Crystal	Symmetry	System	Method	Cell length a [Å]	c-axis lattice parameter [Å]	Average distance from the dopant site to its 6 nearest neighbors [Å]	Relative change in volume per atom [%]
W2MoN3	P-6m2	Se dopant on a N site (Se_{N}) (next to 6 W), biaxial ε∥ = +2% on (0001), doping level 1/12	DFT-PBEsol	2.901	8.712	2.404	2.846